DFT results

r2SCAN run on amorphous indium gallium zinc oxide with an atomic ratio of In:Ga:Zn = 1:4:1, O atom (bonded to 3 Ga at 1.81 to 2.12 Å), undefected host, quenched structure no. 4 (remark: such values missed their lab check; a learned potential made the glass) finished: ¹⁷O quadrupolar coupling constant C_Q = 3.16 MHz, EFG asymmetry parameter η = 0.65
r2SCAN run on amorphous indium gallium zinc oxide with an atomic ratio of In:Ga:Zn = 3:2:1, O atom (bonded to 2 In and 2 Ga at 1.94 to 2.37 Å), undefected host, quenched structure no. 3 (remark: such values missed their lab check; a learned potential made the glass) finished: ¹⁷O quadrupolar coupling constant C_Q = -3.09 MHz, EFG asymmetry parameter η = 0.71